Calculated properties

Formula & Symmetry & System & Theory & γ_surf [J m-2] \\
\hline
(110)-oriented Al7Ag3 surface & C2/m, No. 12 & t_film = 11.5 Å & DFT-PBEsol & 1.0 \\